First-principles data

[DFT-r2SCAN] F at the Σ11 (113)[1-10] symmetric tilt grain boundary in fcc Rh, with 1.19 solute atoms per square nanometre (remark: this method missed its lab check): segregation energy from its most stable site in bulk Rh (negative if bound) (most stable site) = -0.81 eV